First-principles data

- NH3/Mo(111) adsorption system: rev-vdW-DF2 (remark: this method missed its lab check on binding energies) ΔG_ads (harmonic approximation, 200 °C, 10 Pa) 0.00 eV, ΔG_ads (harmonic approximation, 300 °C, 10 Pa) 0.21 eV, ΔG_ads (harmonic approximation, 400 °C, 10 Pa) 0.42 eV